First-principles data

Within PBEsol, a neutral F vacancy (site 2 of 2) in tetragonal Li2MnF6 (P42/mnm, tetragonal) (36-atom cell, from the pure elements) is found to have a formation energy of 3.0 eV.
Neutral antisite In on the Al sublattice in monoclinic ordered CuIn0.5Al0.5O2 (P2/m, monoclinic) (32-atom cell, from the pure elements) was studied in PET-OMAD-S (machine-learned potential), where its formation energy equals 3.7 eV.
Within PET-OMat-S (machine-learned potential), a neutral C vacancy in hexagonal TiNbAlC (P-6m2, hexagonal) (32-atom cell, from the pure elements) is found to have a formation energy of 2.9 eV.
A neutral C-on-Si antisite (site 1 of 3) in TaSi3C4 (P3m1) (32-atom cell, from the pure elements) was studied in PBEsol (remark: doubtful: it includes the strain energy of another functional's geometry), where its formation energy equals 4.1 eV.
A neutral Pb vacancy in orthorhombic PbSnSSe (Pmm2, orthorhombic) (32-atom cell, from the pure elements) was studied in PBEsol (remark: doubtful), where its formation energy equals 1.5 eV.
A neutral As vacancy (site 1 of 5) in monoclinic ordered In0.4Al0.6As (Cm, monoclinic) (30-atom cell, from the pure elements) was studied in PBE (remark: doubtful: it includes the strain energy of another functional's geometry), where its formation energy equals 3.7 eV.
Within r2SCAN, a neutral Ti vacancy (next to 2 Pt and 6 Si) in Ti4Pt3NiSi8 (Pm) (32-atom cell, from the pure elements) (remark: doubtful: it includes the strain energy of another functional's geometry) is found to have a formation energy of 2.1 eV.
Neutral antisite Ga on the Al sublattice in orthorhombic Ga2AlPAs2 (Imm2, orthorhombic) (30-atom cell, from the pure elements) was studied in AM05 (remark: doubtful: it includes the strain energy of another functional's geometry), where its formation energy equals 0.2 eV.
Within PBEsol, a neutral Ta vacancy in tetragonal TaTeF2 (P4/mmm, tetragonal) (32-atom cell, from the pure elements) is found to have a formation energy of -0.8 eV.
Within PBE+D3(BJ), a neutral Se vacancy (site 3 of 3) in trigonal ordered GaTe0.25Se0.75 (P3m1, trigonal) (32-atom cell, from the pure elements) is found to have a formation energy of 3.1 eV.
Within MACE-MPA-0 (machine-learned potential), a neutral S vacancy (3-fold site) in ScCuS2 (P3m1) (36-atom cell, from the pure elements) is found to have a formation energy of 2.8 eV.
A neutral S-on-Se antisite in Mn2SSe (R-3m) (28-atom cell, from the pure elements) was studied in PBEsol, where its formation energy equals -0.4 eV.
A neutral O vacancy (site 1 of 4) in LaYH2O4 (Pm) (32-atom cell, from the pure elements) was studied in MACE-MPA-0 (machine-learned potential), where its formation energy equals 5.4 eV.
A neutral Se vacancy (site 2 of 5) in triclinic TeSe5 (P1, triclinic) (30-atom cell, Te-rich) was studied in PBE, where its formation energy equals 0.9 eV.
Within MACE-MPA-0 (machine-learned potential), neutral antisite Cs on the Rb sublattice in cubic Cs2RbAgF6 (Fm-3m, cubic) (40-atom cell, from the pure elements) is found to have a formation energy of 0.2 eV.
Within PET-OMat-S (machine-learned potential), a neutral Al-on-P antisite in In3AlPAs3 (P3m1) (32-atom cell, from the pure elements) is found to have a formation energy of 2.6 eV.
A neutral W vacancy (next to 5 S and 1 Se) in a sheet of W3S5Se (27-atom cell, from the pure elements) was studied in PBEsol, where its formation energy equals 6.8 eV.
Within r2SCAN, a neutral Th vacancy in hexagonal ThCu2H2 (P6/mmm, hexagonal) (30-atom cell, from the pure elements) is found to have a formation energy of 4.5 eV.
Within rev-vdW-DF2, neutral interstitial F in trigonal ordered W0.5Mo0.5Se0.5Te1.5 (P3m1, trigonal) (24-atom cell, from the pure elements) is found to have a formation energy of -0.8 eV.
Within PET-OMAD-S+D3(BJ) (machine-learned potential), neutral antisite S on the Te sublattice in tetragonal ordered CdTe0.5S0.5 (P-4m2, tetragonal) (32-atom cell, from the pure elements) is found to have a formation energy of -0.8 eV.
Within LDA, neutral interstitial H in tetragonal MgAgSb (I-4m2, tetragonal) (under +1.2% of biaxial strain in the (001) plane, 24-atom cell, from the pure elements) (remark: doubtful: it includes the strain energy of another functional's geometry) is found to have a formation energy of 0.9 eV.
Within SevenNet-0 (machine-learned potential), a neutral O self-interstitial in rhombohedral ordered In0.5Ga0.5AlO3 (R3, rhombohedral) (40-atom cell, from the pure elements) is found to have a formation energy of 2.3 eV.
Within PBE+D3(BJ), a neutral Te vacancy (site 5 of 6) in monoclinic Bi3SbTe6 (Cm, monoclinic) (30-atom cell, from the pure elements) is found to have a formation energy of 1.9 eV.
A neutral N vacancy (site 8 of 16) in Si2GeN4 (P1) (28-atom cell, from the pure elements) was studied in PBE, where its formation energy equals 4.2 eV.
Within PBE+D3(BJ), a neutral Pt self-interstitial in 1T-PtSe2 (under -1.5% of biaxial strain in the (0001) plane, 27-atom cell, Pt-rich) is found to have a formation energy of 2.3 eV.
Within LDA, neutral interstitial F in hexagonal InGaO3 (P63/mmc, hexagonal) (30-atom cell, from the pure elements) (remark: doubtful: it includes the strain energy of another functional's geometry) is found to have a formation energy of -0.3 eV.
Within PBEsol, a neutral N vacancy (next to 4 Al and 2 Sc) in tetragonal ordered Sc0.5Al0.5N (P4/mmm, tetragonal) (64-atom cell, from the pure elements) is found to have a formation energy of 3.4 eV.
Within PET-OMat-S (machine-learned potential), neutral antisite As on the P sublattice in rhombohedral ordered In0.75Ga0.25P0.25As0.75 (R3m, rhombohedral) (32-atom cell, from the pure elements) is found to have a formation energy of -0.1 eV.
A neutral Ta vacancy in trigonal TaMoS3Se (P3m1, trigonal) (24-atom cell, from the pure elements) was studied in optB88-vdW (remark: doubtful: it includes the strain energy of another functional's geometry), where its formation energy equals 3.8 eV.
Within r2SCAN, a neutral Si vacancy (site 2 of 2) in orthorhombic Si2CGe (Pmc21, orthorhombic) (32-atom cell, from the pure elements) (remark: doubtful: it includes the strain energy of another functional's geometry) is found to have a formation energy of 1.7 eV.
Within PBEsol, neutral interstitial H in cubic ordered Hf0.75Ti0.25N (Pm-3m, cubic) (32-atom cell, from the pure elements) (remark: doubtful: it includes the strain energy of another functional's geometry) is found to have a formation energy of 1.5 eV.
Within r2SCAN, a neutral Al vacancy (site 6 of 6) in orthorhombic Al6P2AsSb3 (Pmm2, orthorhombic) (48-atom cell, from the pure elements) (remark: doubtful: it includes the strain energy of another functional's geometry) is found to have a formation energy of 3.6 eV.